First-principles data

crystal  space group  case  functional  remark  result
Al₂Ti  Cmmm  pair made of a vacant Al site and an O interstitial, Al(4j) vacancy, axes chosen with b > a  PBEsol + defect scattering theory  not checked against measurements  direction-averaged residual resistivity per atomic percent in the dilute limit 38.8 μΩ cm per at.%
pristine Ru(0001)  -  C atom (bonded to 3 H and Al) of intact adsorbed AlMeCl2, areal coverage of 0.99 per square nanometer  r2SCAN on r2SCAN+rVV10 geometries  at best metastable, as a reacted form is lower  C Bader charge (ground state) -0.69 e; QTAIM charge of C in the presence of the core hole, including the hole's charge -1.36 e; adsorbate Bader electron gain in the core-hole state (overstates charge transfer) 0.52
TaB₂  P6/mmm  O trapped at a vacancy of Ta, O neighboring 2 B, incl. Ta vacancy formation, μ_O from O₂(g), μ_Ta from pure Ta  r2SCAN+rVV10 on rescaled r2SCAN geometries  not checked against measurements; the real crystal is probably full of vacancies, unlike this ideal one  solution energy without ZPE correction 0.67 eV; ΔE_sol (with r2SCAN ZPE correction) 0.73 eV
(101) surface of α-cristobalite SiO₂ with 4.9 Q³ silanols/nm²  -  band of the bend of OH bonded to Sn (the lower in wavenumber of 2 such; 2 modes per cell) at the reacting site before the step Sn-O-H* + HfCl4 → Sn-O-HfCl3* + HCl (earlier: SnCl4 binds at O-H and loses Cl as HCl, then H2O replaces the grafted group's Cl with OH, releasing HCl (three times)), computational cell 1.6 nm² in area  DFT (PBEsol)  not checked against measurements; rough, from few k-points  infrared intensity per cell, sum of the two in-plane polarizations 95 km/mol
bare TiN(100)  -  Cl atom (bonded to Ti of the surface) of reacted PCl3 (split into Cl2P (on Ti) and Cl (on Ti)), coverage 0.86 per nm²  r2SCAN ΔSCF on r2SCAN+rVV10 geometries  its lab check passed, but had no case like this; other products may be lower  binding energy of the Cl 2p3/2 photoemission line (zero at the Fermi level, calibrated using one measured line) 198.02 eV
surface reaction Mo(NH)(CO)₄(ads) → Mo(NH)(CO)₃(ads) + CO(ads) on Mo/N-terminated β-Mo₂N(001)  -  -  RPBE//rev-vdW-DF2  this method puts whole depositions too far uphill  reaction energy at infinite separation of the adsorbed species -0.23 eV
bare monoclinic-phase ZrO₂ (1̄11) substrate  -  Cl atom (bonded to 2 Zr of the surface) of reacted SiMe2Cl2 (split into C2H6ClSi (on O and Zr) and Cl (on Zr)), areal coverage of 0.75 per square nanometer  r2SCAN on r2SCAN+rVV10 geometries  other products may be lower  Cl Bader charge (ground state) -0.73 e; QTAIM charge of Cl in the presence of the core hole, including the hole's charge 0.00 e; adsorbate Bader electron gain in the core-hole state (overstates charge transfer) 0.23
HfZrO₄  Pc  pair made of a W dopant on a Hf site and a F dopant on an O site, polar orthorhombic phase, Hf and Zr in alternate (001) planes, charge +1, spin 1, on the O site with 2 Hf and 1 Zr at a mean 2.11 Å, about C1 symmetry, nucleus: Zr with 7 O at 2.03 to 2.29 Å, 3.38 Å from the atom with the most spin  DD-PBE0 on HSE06 geometries  hardly checked against measurements for such a metal; the isotropic part lacks core polarization  ⁹¹Zr anisotropic hyperfine coupling constant b (A∥ = a + 2b) -0.42 MHz